DFT results

DFT-PBEsol predicts that Y2ZrN3 [P-3m1] has a stiffness matrix element C33 of 391.6 GPa, a stiffness matrix element C44 of 156.6 GPa, a Hill-averaged Poisson ratio of 0.208, a vL (polycrystal) of 7.857 km s⁻¹, a polycrystalline shear wave velocity of 4.771 km s⁻¹ and a Debye characteristic temperature from elastic data of 662.6 K.
DFT-PBEsol gives a (10-10) slab of trigonal PdNi5 [P-3m1] (4.4-Å-thick slab) a D(E) averaged from about 0.2 eV below to about 0.2 eV above EF of 1.846 states/eV per atom, a spin polarisation in the vicinity of the Fermi level of -80.37 % and a largest on-site spin moment of 0.858 μ_B.
DFT-r2SCAN gives a (10-10) slab of beta-chromium heminitride (8.2-Å-thick slab) a work function φ of 4.3 eV. When Cr2N (P-31m) is measured, the work function is 3.45 eV (film, 298 K, ion-plasma coating on steel, glow-discharge cleaned, contact potential difference).
DFT-PBEsol gives monoclinic Ga3Al2As4Sb [Cm] an E_f of -0.3 eV/atom.
HSE06+D3 predicts that triclinic Te2O3ClF [P1] has a theoretical density of 4.561 g cm⁻³, an average nearest-neighbor distance ⟨dNN⟩ of 1.967 Å, a cell parameter a of 5.308 Å, a b lattice parameter of 6.578 Å, a c-axis lattice parameter of 8.017 Å and an average distance between each F atom and its closest neighbour of 1.912 Å.
PET-MAD-S 1.6+D3(BJ) (machine-learned potential) predicts that a two-dimensional (2D) nanosheet of monoclinic ZrTeS4 [C2/m] (number of layers: 3) has a cleaving energy of 0.3 J m-2.
DSH predicts that monoclinic Zn8SSe4Te3 [Pm] has a calculated largest spacing between adjacent energy levels near the Fermi level of 1.931 eV and a calculated energy gap between occupied and unoccupied states of 1.931 eV.
DFT (LDA) gives Cd substituting for In in Au2In [Cmc21] (1 in 12) (remark: doubtful: it includes the strain energy of another functional's geometry) a substitution energy of 0.1 eV.
DFT-r2SCAN gives Y_Ni^{0} (site 2 of 4) in monoclinic Y3Ni8Ag [Cm] (cell size N_atoms = 36) a D(E) averaged from about 0.4 eV below to about 0.4 eV above EF of 0.724 states/eV per atom.
GAM predicts that tetragonal La5Ag4Al [P4/mmm] has a D(E) averaged from about 0.2 eV below to about 0.2 eV above EF of 1.258 states/eV per atom.
r2SCAN+rVV10 gives the (11-20) surface of ZrNb3Al2C2 [P3m1] (4.7 Å film) a work function φ of 3.7 eV.
BEEF-vdW predicts that rhombohedral Pt2NiSi4 [R-3m] has a D(E) averaged from about 0.4 eV below to about 0.4 eV above EF of 0.372 states/eV per atom.
HISS gives the (101) surface of PdNi2Al3 [P4/mmm] (13.8 Å film) a D(E) averaged from about 0.2 eV below to about 0.2 eV above EF of 0.293 states/eV per atom.
r2SCAN+D3(BJ) gives a two-dimensional (2D) nanosheet of monoclinic ZrTi2SnSe8 [C2/m] (number of layers: 2) (remark: doubtful: the cells may differ in a second way, such as a distortion that only some of them made, so their differences needn't come from the stated change) an average nearest-neighbor distance ⟨dNN⟩ of 2.585 Å and a mean interlayer d-spacing of 6.140 Å.
DFT (LDA) predicts that a (100) slab of tetragonal Pd2Au2Bi [P4/mbm] (14.5-Å-thick slab) has a calculated Eg of 0.0 eV.
SevenNet-l3i5 (machine-learned potential) gives rhombohedral CaZrNi2Sb2 [R3m] a volume of 21 Å3/atom.
DFT-r2SCAN predicts that O_i^{0} in tetragonal La8SiBi5 [I-4] (cell size N_atoms = 28) has a maximum host-atom displacement of 0.419 Å.
SOGGA predicts that a (110) slab of tetragonal Ti2Nb2CN3 [P4/mmm] (10.8-Å-thick slab) has a D(E) averaged from about 0.2 eV below to about 0.2 eV above EF of 0.410 states/eV per atom.
DFT-HSE06 gives monoclinic Cd3Sn2PbAs3Sb3 [Cm] a D(E) averaged from about 0.4 eV below to about 0.4 eV above EF of 0.064 states/eV per atom and a formation energy referenced to the R3m phases of CdSnAsSb and CdPbAsSb of -0.673 meV per atom.
DFT-PBEsol predicts that V_Si^{0} (site 3 of 3) in monoclinic Si3CGe2 [Cm] (vs. pure elements, 36 atoms/cell) has an E_form of 2.9 eV.
DFT-PBEsol gives a (010) slab of orthorhombic TaMn2Co3 [Cmmm] (12.3-Å-thick slab) a net magnetization of 1.5 μB per atom.
DFT-r2SCAN predicts that the (111) surface of Y2FeGa6 [Fm-3m] (19.8 Å film) (remark: doubtful) has a work function φ of 4.3 eV.
WC predicts that N substituting for O in LaNbPO [P4/nmm] (1 in 8) has a D(E) averaged from about 0.4 eV below to about 0.4 eV above EF of 0.410 states/eV per atom.
DFT-r2SCAN predicts that Sc_Nb^{0} in tetragonal Sc2NbZn [P4/mmm] (cell size N_atoms = 32) has an average outward relaxation of the first-neighbor shell around the defect of 0.055 Å and a maximum host-atom displacement of 0.084 Å.